Calculated properties

* LaF3(0001) surface, ligand transfer F* + Zn(CH3)2 → CH3* + ZnF(CH3), which hands CH3 to a top La atom (originally bonded to 9 F), 1.33 nm² supercell: HSE06-D3(BJ)//r2SCAN+rVV10 (remark: not checked against measurements) adsorption energy E_ads prior to reaction, with negative values for exothermic adsorption -0.74 eV, ΔE from separated reactants to adsorbed products, prior to desorption 0.86 eV
* a single Cr adatom on Ti(0001): PBEsol (remark: the same calculation in r2SCAN+rVV10 missed its lab check on metal adatoms; the program warned about an electronic state) energy of adsorption from the free atom (negative for stable adsorption) -3.431 eV
* wurtzite ZnO with Sn on 2.08% of the cation sites and compensating vacancies on 2.08% of the cation sites, stress-free, one quasi-random Zn46SnO48 cell, single domain: r2SCAN+rVV10 (remark: this method missed its lab check) d33 15.9 pm/V, d31 -7.0 pm/V, d15 -13.8 pm/V, thin-film piezoelectric coefficient d33,f along c, substrate-clamped 7.98 pm/V
* aqueous Si(OSiH3)(OH)2-OSiH3 + OH⁻ reaction (Si–O cleavage, SiO2 cluster model), 1 extra explicit H2O, 1 M etchant, associative mechanism: ωB97M-V/SMD//B3LYP-D4 (remark: this method missed its lab check; with so few waters the separated reactants lie too high, so the etchant seems too reactive) Gibbs free energy of the reactant complex relative to the separated reactants at 25 °C -31.6 kJ/mol, ΔG‡(TS1) vs. separated reactants (Si–O formation + H transfer, 25 °C) 20.0 kJ/mol, free energy of the adduct intermediate relative to the isolated reactants at 25 °C -29.3 kJ/mol, G_rel(TS2) at 25 °C (Si–O bond rupture, isolated reactants = 0) -1.5 kJ/mol, ΔG(separated reactants → product complex) at 25 °C -31.0 kJ/mol
* saddle point for the gas-phase ZrF3I + HI → ZrF2I2 + HF protonolysis reaction, on the singlet potential energy surface: ωB97X-D3(BJ) absolute value of the imaginary frequency 666 cm^-1, sum of Hirshfeld charges on the atoms of the first reactant -0.09 e
* α-cristobalite SiO2(101) slab with single (Q3) silanols at a coverage of 4.9 nm⁻², C atom (in C12H31GaN3; bonded to 2 H, N and C; C-N 1.47 Å, C-C 1.52 Å; one of 4 alike) of reacted Ga(NEt2)3 (turned into C12H31GaN3 (with H from the slab, on O)), coverage = 0.61/nm2: r2SCAN on r2SCAN+rVV10 geometries (remark: other products may be lower) ground-state partial charge on C from Bader analysis 0.35 e, final-state Bader charge of C, including the core-hole charge -0.77 e, ΔN_Bader of the adsorbate (core-hole state minus ground state, overestimates charge transfer) 0.09, range (max − min) of C 1s shifts over like atoms in the initial-state approximation 0.39 eV
* gas-phase dissociation Mo(CO)4(py) → Mo(CO)4 + pyridine, py: pyridine: r2SCAN-D4//ωB97X-D3(BJ) (remark: not checked against measurements) BDE at 0 K 1.49 eV
* monoclinic ZrO2 (P21/c), N on O's site next to interstitial F, charge -1, spin 1/2, on the O site with 3 Zr at a mean 2.09 Å, about C1 symmetry, nucleus: Zr with 6 O at 2.08 to 2.32 Å, 1 N at 2.12 Å and 1 F at 2.28 Å, 2.12 Å from the atom with the most spin: HSE06 (remark: this charge is never the stable one; the isotropic part is numerically unsure by about 3 MHz; the isotropic part lacks core polarization) ⁹¹Zr isotropic hyperfine coupling constant -6.08 MHz
* an N vacancy near the interface of Si3N4 on the polar faces of Al0.25Ga0.75N, 5.3 Å into the amorphous Si3N4 from interface 2, the N face, (000-1), of Al0.25Ga0.75N against Si3N4, total charge +2, reaction: H in the N vacancy → the vacancy + H on a nearby anion: r2SCAN (remark: one path at one site in one model; the products have a lower arrangement; not checked against measurements) reaction energy ΔEr (EFS − EIS) 0.55 eV
* MgZn7Se8 (F-43m, #216), Hf_Mg center, ordered alloy, elemental reference states for all atomic chemical potentials: r2SCAN with HSE06 band edges (remark: not checked against measurements) defect formation enthalpy with the Fermi energy at midgap 1.03 eV, ground-state defect charge for EF − EV = Eg/2 2 e
* cleavage of the Si–O bond by aqueous F⁻ in the SiF3-OSi(OH)3 cluster model of SiO2, no additional explicit H2O molecules, 1 mol/L etchant, associative route: ωB97M-V/SMD//B3LYP-D4 (remark: this method missed its lab check; rough, as its top isn't a saddle; with so few waters the barrier may be far off) gas-phase electronic contribution to the activation free energy at 25 °C 228.7 kJ/mol, continuum solvation term of the activation Gibbs energy ΔG‡ at 25 °C -74.7 kJ/mol, ZPE correction to the activation free energy at 25 °C -4.4 kJ/mol, thermal correction to ΔH‡ at 25 °C (ZPE not included) 4.4 kJ/mol, contribution of the entropy of activation to ΔG‡ at 25 °C (−TΔS‡) -11.0 kJ/mol
* amorphous Nb2O5, reaction Nb-O + H2S → Nb-SH + H-O of one molecule with one Nb-O bond, at one 2.01 Å bond picked as typical, with the attacked Nb bonded to 5 O, and the leaving O to 2 Nb at an angle of 141° to the bond: r2SCAN+rVV10 (remark: barely checked against measurements; a learned potential made the glass; probably about 0.2 eV too low, to judge by coupled cluster on molecules; the search is unsure in glasses with a metal; the attacked bond doesn't fully break) transition-state energy relative to the gas-phase molecule and pristine glass 0.97 eV